## BaCoO2 (No. 152)
HSE06 results
calculated smallest direct gap: 2.61 eV

## HfSnTe4 (No. 36)
HSE06+D3 results
calculated smallest direct gap: 0.45 eV
ρ_calc: 7.70 g/cm³
decomposition energy ΔEd (compound minus competing phases): 32 meV/atom

## Dy2O2(SO4) (No. 15)
HSE06 results
remark: 4f levels left out
calculated smallest direct gap: 7.20 eV

## Mg2CdS3 (No. 164)
r²SCANh results
calculated smallest direct gap: 3.57 eV
calculated band gap with SOC: 2.87 eV
ρ_calc: 3.85 g/cm³
decomposition energy ΔEd (compound minus competing phases): 44 meV/atom